Computed values

According to DFT (LDA), Nb₄Ta₄VHf [P-1] (remark: doubtful: it includes the strain energy of another functional's geometry) has an energy of mixing from VTa2Nb2 and HfTa2Nb2 in the C2/m structure of 0.490 meV/atom.